DFT results

At the RPBE ΔSCF on r2SCAN+rVV10 geometries level, a Hf atom (bonded to 4 I) of gaseous hafnium tetraiodide (HfI4) (isolated molecule) (remark: its lab check passed, but lacked some of these elements; its calibration, in a metal, may not carry over; less sure for a transition metal in a compound) shows a Hf 4f7/2 ionization potential (IP, relative to vacuum, aligned to one experimental line) of 22.92 eV.
According to rev-vdW-DF2, gaseous Hf(NO3)4 (from the crystal with space group P21/c, 4 formula units per primitive cell, hypothetical packing copied from the Ti analogue) has a dipole moment magnitude of 0.00 D, a lowest harmonic frequency ω_min of 46 cm-1 and an average Hf–O bond length of 2.189 angstrom.